DFT results

compound	space group	system	functional	formation energy [eV per atom]
Hf3Si3N8	C2, no. 5	-	PET-MAD-S 1.6 (machine-learned potential)	-1.41
monoclinic indium monoselenide	-	freestanding sheet, 1L	PET-OMat-S+D3(BJ) (machine-learned potential)	-0.34